Calculated properties

HSE06-D3(BJ)//r²SCAN+rVV10 run on Ge(100)-(2×1), with one SH and one H on each dimer, and every SH on the same side of the row, etch step (*Ge)2(*GeH)Ge(SH) + HCl(g) → (*Ge)2GeCl(SH) + *GeH2 (HCl breaking the Ge-Ge dimer bond), at a site where one Ge atom starts bonded to S at 2.26, Ge at 2.45, Ge at 2.46, Ge at 2.50 Å, 1.28 nm² cell (remark: r2SCAN+rVV10 missed its lab check on barriers; a lower path may exist) finished: Ea from the adsorbed state = 1.49 eV, relative energy of the transition state, with the separated reactants as zero = 1.15 eV, reverse barrier = 1.59 eV
HSE06 run on α-Al2O3, substitutional Ga impurity at the Al site adjacent to a substitutional C impurity at the Al site, charge +3, spin 1, about C1 symmetry, nucleus: O with 4 Al at 1.89 to 2.05 Å, 4.49 Å from the atom with the most spin finished: Np↑ − Np↓ in the atom's PAW sphere = 0.198 electrons
r2SCAN run on alpha-SnO [P4/nmm], Y on Sn's site, charge +1, atom: Sn with 4 O at 2.18 to 2.22 Å, 3.8 Å from the defect finished: Sn Bader charge q (ground state) = 1.29 e, change in Sn Bader charge relative to the perfect crystal = -0.03 e
PBE0-D3(BJ)//ωB97X-D3(BJ) run on dissociative electron capture by gaseous ZrF4(PH3) to form atomic fluorine and ZrF3(PH3)⁻ (a loose cluster of fragments) (remark: not checked against measurements) finished: 0 K thermochemical limit for the reaction = 5.93 eV
r2SCAN run on amorphous GaZnO_x (Ga/Zn = 1/1), Ga atom (neighbours O at 1.84, 1.86 and 1.96 Å; H at 1.55 Å; nearest metal Ga at 3.12 Å; 1.55 Å from the defect) at an O vacancy holding one H (charge 0; as H on metal; the missing O was bonded to 2 Ga and 1 Zn; nearest metals Ga at 1.8 Å, Ga at 1.8 Å, Ga at 3.5 Å, Zn at 3.6 Å and Zn at 3.6 Å) (remark: not checked against measurements; a learned potential made the glass; this method's Ga and In couplings were 30 to 70% too small in two measured radicals; the isotropic part lacks core polarization; this form is never the stable one in HSE06) finished: Ga-69 isotropic HFCC = 167 MHz, smallest-magnitude principal value of the ⁶⁹Ga hyperfine tensor = 152 MHz, principal ⁶⁹Ga hyperfine coupling constant of intermediate magnitude = 153 MHz, largest-magnitude ⁶⁹Ga A-tensor principal component = 198 MHz
r2SCAN run on amorphous phase of In-Ga-Zn-O with 3:1:1 cation stoichiometry, O atom (bonded to 1 In and 2 Ga; 3.33 Å from the defect) at an O vacancy holding one H (charge -1; as H on metal; the missing O was bonded to 3 In and 1 Ga; nearest metals Ga at 1.6 Å, In at 1.8 Å, In at 2.3 Å, In at 2.7 Å and In at 3.4 Å) (remark: such values missed their lab check; a learned potential made the glass; metals trap two of the electrons, and in HSE06 such forms are almost never as stable as charge +1) finished: ¹⁷O QCC (C_Q) = 5.46 MHz, η (EFG) = 0.38
RPBE run on Nb_5 cluster adsorbed on Ta(110), adsorbed without reacting with the surface (remark: the same calculation in r2SCAN+rVV10 missed its lab check) finished: heaped or upright minus flat-lying energy difference = 0.73 eV
r²SCAN+rVV10 run on β phase of the c(4×4) reconstruction of clean AlAs(001), reaction H2S(g) → SH* + H* (dissociative adsorption) at the two atoms of one dimer (bare As and bare As), centre dimer within its dimer block, A = 1.28 nm² finished: S–As interatomic distance for the new bond in the product structure = 2.36 angstrom, H–As interatomic distance for the new bond in the product structure = 1.51 angstrom